Calculated properties

Compound & Symmetry & Case & Method & Result \\
\hline
W6C5 & C2/m, no. 12 & (010) surface, film thickness 9.1 Å & GGA-PBE & density of states within about 0.2 eV of the Fermi level 0.453 states/eV per atom \\
ordered Ge0.125Si0.875 & I-42m, no. 121 & V_Si⁰ (site 1 of 3), 32-atom supercell, Ge-rich conditions & GGA-PBE & defect formation energy 3.44 eV \\